DFT (r2SCAN) run on CaScCF [R-3m] finished: formation energy from the elements = -1.6 eV atom⁻¹
r²SCAN+rVV10 run on MnScCrTe4 [Imma] finished: cell volume per atom = 29 Å³/atom
DFT (r2SCAN) run on TiSi3 [Cmcm] finished: cell volume per atom = 15 Å³/atom
DFT (r2SCAN) run on AcBiOF4 [P3m1], (10-10) surface finished: specific surface energy = 0.5 J/m^2
PBEsol+DMFT at 600 K with a fixed double counting, paramagnetic run on Cr3TaSe8 [P6_3/mmc], double counting: fixed, bands: pbesol, kelvin: 600 finished: energy gap from paramagnetic DMFT = 0.0 eV, DMFT mass enhancement = 3.29, γ_DMFT per f.u. = 46.5 mJ/(mol K²), DMFT persistent local moment = 1.44 Bohr magnetons, largest equal-time local moment along one axis in DMFT = 2.47 Bohr magnetons
DFT (r2SCAN) run on Mn3TiN3 [P4/mmm] finished: maximum atomic magnetic moment μ_max = 3.37 Bohr magnetons, magnetisation μ_0M = 0.46 T, absolute DOS spin polarization at E_F = 14 %, E(lowest non-FM order) − E(FM) = -144 meV per magnetic atom
r²SCAN+rVV10 run on Zn2OS [P21], no spin finished: ρ_calc = 4.75 g/cm^3, cohesive energy per atom = 3.57 eV atom⁻¹
DFT (r2SCAN) run on ScPdAs [F-43m], (110)-oriented surface finished: specific surface energy = 1.4 J/m^2
r²SCAN+U run on tetragonal BiCoO3 [P4mm] finished: magnetic moment per atom = 0.0 μ_B/atom
r²SCAN+U run on Sr2Ni2O5 [Pbam] finished: formation energy from the elements = -1.9 eV atom⁻¹
DFT (r2SCAN) run on VCrGe2 [P21/c], no spin finished: ρ_calc = 7.14 g/cm^3, cohesive energy per atom = 4.05 eV atom⁻¹, density of states at the Fermi level = 0.574 per eV per atom
hybrid DFT (HSE06) run on ordered Cs0.75Rb0.25Au [P6_3/mmc] finished: calculated band gap E_g = 3.1 eV
DFT (r2SCAN) run on ZrTiMn4 [P63mc] finished: magnetic moment per atom = 0.0 μ_B/atom
r²SCAN+rVV10 run on Ca2SnS4 [Pmn2_1] finished: ρ_calc = 2.99 g/cm^3, energy relative to the most stable decomposition products = 110 meV/atom, cohesive energy per atom = 4.42 eV atom⁻¹ [experiment: Ca2SnS4 (orthorhombic, Pnma): density 2.9256 g/cm³ (calculated from X-ray cell)]
DFT (r2SCAN) run on ThMnCoSn2 [P4/nmm] finished: cell volume per atom = 21 Å³/atom
DD-r²SCANH with spin-orbit coupling run on vanadyl arsenate (VO(AsO4)) [Cc] finished: excess of the smallest direct bandgap over the fundamental bandgap at the DD-r2SCANH level = 0.00 eV
classical Monte Carlo in a field (on HSE06's couplings and r²SCAN+U's moments) run on pyrochlore Mn2In2O7 finished: peak isothermal entropy change per unit volume in a 5 T field = 37 mJ/(cm³ K), peak isothermal entropy change in a 5 T field = 5.7 J/(kg K)
r²SCAN+rVV10 run on Tl5Te2Cl [I4/mcm] finished: calculated direct band gap = 0.12 eV
r²SCAN+rVV10 run on Ag5SbPON [P-1] finished: magnetic moment per atom = 0.0 μ_B/atom
DFT (r2SCAN) run on CaMg2I6 [P-31m] finished: compression modulus = 26 GPa
DFT (r2SCAN) run on Pd3B2 [Pnnm] finished: formation energy from the elements = -0.2 eV atom⁻¹
DFT (r2SCAN) run on In2WO6 [P4_2/mnm] finished: cell volume per atom = 12 Å³/atom
r²SCAN+rVV10 run on InAlNbSe5 [C2] finished: formation energy from the elements = -0.9 eV atom⁻¹
hybrid DFT (HSE06) run on K4Cr4Te7Se [P3m1] finished: calculated band gap E_g = 0.9 eV